DFT results

* vanadium manganese cobalt silicide VMnCoSi (F4̄3m), (110) slab, 4.0 Å film: optPBE-vdW (remark: doubtful) work function 4.75 eV
* ordered Na₀.₅Li₀.₅TaS₂ (P3̄m1), (112̄0) slab, 8.3 Å film: DFT (PBEsol) work function 3.71 eV
* Heusler GaCo₂Ta, (110) slab, 6.2 Å film: hybrid DFT (HSE06) (remark: doubtful) work function 4.65 eV
* palladium selenide Pd₅Se₄ (P2₁/c), (010) slab, 9.2 Å film: vdW-DF2 work function 5.22 eV
* La-Ni-Cu-Ga compound LaNiCuGa (R3m), (112̄0) slab, 4.2 Å film: HSE12s work function 3.66 eV
* Fe-Pt-Pd-Ni compound Fe₂PtPdNi₂ (P4/mmm), (101) slab, 5.1 Å film: DFT (PBEsol) work function 4.71 eV
* Sc-Ru-Pd compound Sc₄RuPd₃ (P4/mmm), (110) slab, 6.8 Å film: HISS work function 3.85 eV
* Sr-Ag compound Sr₂Ag (Pnma), (001) slab, 11.1 Å film: DFT (PBEsol) work function 2.59 eV